r2SCAN predicts that Zn3La2 (Cmcm) has an electronic density of states at the Fermi level N(EF) of 0.92 per eV per atom.
r2SCAN gives AlVTa (Amm2) an electronic density of states at the Fermi level N(EF) of 0.65 per eV per atom.
r2SCAN gives Sc3FeC4 (Immm) an electronic density of states at the Fermi level N(EF) of 0.40 per eV per atom.
r²SCAN+rVV10 predicts that Bi2Pd4Ba3As2 (P-3m1) has an electronic density of states at the Fermi level N(EF) of 0.46 per eV per atom.
r2SCAN predicts that Sn3ZnLa12 (P4/mmm) has an electronic density of states at the Fermi level N(EF) of 1.29 per eV per atom.
r2SCAN predicts that Ti5Ga11 (P4mm) has an electronic density of states at the Fermi level N(EF) of 0.31 per eV per atom.
r²SCAN+rVV10 predicts that Sc2Ba2Ge2O (I4/mmm) has an electronic density of states at the Fermi level N(EF) of 0.011 per eV per atom.
r2SCAN predicts that Ni2ZrSrAs2 (P6_3/mmc) has an electronic density of states at the Fermi level N(EF) of 0.34 per eV per atom.